Calculated properties

| compound | space group | case | theory | remark | result |
|---|---|---|---|---|---|
| MgPbSSe | P-6m2 | (11-20) surface, 10.0 Å film | SCAN | - | ionisation energy 5.36 eV |
| WC-type hafnium monosulfide | - | P_S, sublattice concentration 1/18 | DFT (r2SCAN) | - | substitution energy 0.57 eV |
| tetragonal silver indium sulfide | - | Rh_Ag, sublattice concentration 1/8 | WC | doubtful: it includes the strain energy of another functional's geometry | substitution energy 1.35 eV |
| Ti3Pd4 | R-3 | Cu substituting for Pd (8-fold site), 1 in 16 | DFT (r2SCAN) | - | substitution energy 0.86 eV |
| Sr4Zn3Si | Pmm2 | Al_Zn (site 1 of 3), sublattice concentration 1/12 | DFT (r2SCAN) | - | near-Fermi-level density of states (DOS, window half-width ≈ 0.4 eV) 0.693 states/eV per atom |
| Ca3Au4Sn | R-3m | V_Ca^{0} (8-fold site), 32 atoms per supercell, pure elements as reference | MACE-MPA-0 (machine-learned potential) | - | formation energy E_f 2.16 eV |
| FeCo6P4 | P-6m2 | Pt_Co (4-fold site), sublattice concentration 1/18 | SevenNet-l3i5 (machine-learned potential) | not the ground state | substitution energy 0.30 eV |
| Zr2VS4Te2 | Cm | - | HSE06+D3(BJ) | - | calculated bandgap energy 0.00 eV |